revPBE gives Ge incorporated on the In sublattice in InSc2N3 (space group P-3m1) (+3% equibiaxial strain in (0001) ∥ cubic {111}, replacing 1 in every 4) (remark: doubtful: it includes the strain energy of another functional's geometry) a substitution energy of 1.2 eV.
PBE gives N incorporated on the S sublattice (site 3 of 5) in Hg5CdS5Se (space group P3m1) (1 out of 15) (remark: doubtful: it includes the strain energy of another functional's geometry) a substitution energy of 3.4 eV.
PBE predicts that Hf incorporated on the Ta sublattice (site 3 of 3) in Ta3Ti3C4Si2 (space group P3m1) (1 out of 12) has a substitution energy of -0.3 eV.
PBEsol gives Mg substituting for Hg (11-fold site) in Hg (space group P6/mmm) (1 in 27) (remark: doubtful) a substitution energy of -0.5 eV.
PBE gives Nb incorporated on the Ti sublattice (site 1 of 2) in TiSiC2 (space group P3m1) (1 out of 8) a substitution energy of 0.7 eV.
PBE gives Mn substituting for Ni in Ni (space group Fm-3m) (1 in 27) a substitution energy of -0.4 eV.
revPBE+D3(BJ) gives Sn incorporated on the In sublattice in GaInZn3O6 (space group R3m) (1 out of 4) (remark: doubtful: it includes the strain energy of another functional's geometry) a substitution energy of 0.7 eV.
r2SCAN predicts that O incorporated on the N sublattice (next to 3 Sn) in Sn3Ge3N8 (space group R3) (1 out of 16) (remark: doubtful: it includes the strain energy of another functional's geometry) has a substitution energy of -1.8 eV.
PW91 gives Se substituting for As in GaAlAsSb (space group R3m) (under +2% of biaxial strain in the (0001) plane (on the ordered crystal's own axes), 1 in 7) a substitution energy of 0.3 eV.
PBE gives Sb substituting for Nb (site 1 of 2) in TaNb3Se8 (space group P2/m) (1 in 6) (remark: doubtful: it includes the strain energy of another functional's geometry) a substitution energy of 1.9 eV.
optB88-vdW gives I substituting for Se in Ta3NbS7Se (space group P3m1) (1 in 4) (remark: doubtful: it includes the strain energy of another functional's geometry) a substitution energy of -0.1 eV.
PET-OMat-S+D3(BJ) (machine-learned potential) gives Bi incorporated on the Te sublattice in Ga2In2Se3Te (space group P3m1) (1 out of 4) a substitution energy of 1.2 eV.
r2SCAN gives Ga incorporated on the Zn sublattice in ZnCd3Te4 (space group P-43m) (1 out of 4) a substitution energy of 1.1 eV.
PBE+D3 gives Sn incorporated on the P sublattice in AlInPSb (space group R3m) (1 out of 7) a substitution energy of 0.6 eV.
MACE-MPA-0 (machine-learned potential) predicts that Nb incorporated on the Ti sublattice in cubic TiSrO3 (1 out of 7) has a substitution energy of 1.1 eV.
rev-vdW-DF2 gives a substitutional Si atom in rhombohedral Sb (1 out of 32) (remark: doubtful: it includes the strain energy of another functional's geometry) a substitution energy of 0.7 eV.